Calculated properties

monoclinic copper cadmium phosphide (Cu2CdP8) (C2/c, monoclinic)
functional: r²SCAN+rVV10
magnetic moment: 0.00 μ_B/atom

orthorhombic Cs3InSbAs (Ima2, orthorhombic)
functional: r²SCAN+rVV10
calculated VBM–CBM gap: 0.85 eV